{"formula": "Pca2_1 Hf₀.₅Zr₀.₅O₂(001) ferroelectric capacitor with W(001) electrodes under short-circuit boundary conditions", "case": "8 cation planes thick, ordered alloy, bcc W strained to fit the film, abrupt single-domain model, polarization counted from cubic fluorite, at the interface that the polarization points away from", "xc": "r²SCAN+rVV10", "remark": "not checked against measurements; the electrode is strained by up to 5.2%", "interlayer spacing between the last cation layer of the film and the first electrode layer [Å]": 2.83, "buckling of the first electrode layer [Å]": 0.07, "electrode Bader charge (half nearest the interface) [e/nm²]": 3.16, "average Bader charge per O atom in the film's outermost O layer [e]": -1.26, "z(outermost O) − z(outermost cations) in the film (z pointing outward) [Å]": 1.33}
{"formula": "a shorted capacitor of polar (Pca21) Hf0.5Zr0.5O2 (001) between Mo(110) electrodes", "case": "8 cation planes thick, ordered alloy, bcc Mo strained to fit the film, abrupt single-domain model, polarization counted from cubic fluorite, with 1/2 O removed for each outermost cation at its top interface, polarized away from the top interface, at the interface that the polarization points toward", "xc": "r²SCAN+rVV10", "remark": "not checked against measurements; the film reconstructed here", "interlayer spacing between the last cation layer of the film and the first electrode layer [Å]": 2.56, "buckling of the first electrode layer [Å]": 0.31, "electrode Bader charge (half nearest the interface) [e/nm²]": 0.38, "average Bader charge per O atom in the film's outermost O layer [e]": -1.26, "z(outermost O) − z(outermost cations) in the film (z pointing outward) [Å]": 1.10}